DFT results

compound	system	theory	minimum bond length from adsorbed-species carbon to surface rhodium [Å]	minimum bond length from adsorbed-species oxygen to surface rhodium [Å]	d_C–H of the adsorbed species [Å]	d_C–O of the adsorbed species [Å]	d_O–H of the adsorbed species [Å]
CH2OH on the (111) surface of rhodium precovered with 3.0 PF3 species per nm²	slab cell with a surface area of 1.01 nm²	rev-vdW-DF2	2.06	2.24	1.10	1.46	0.98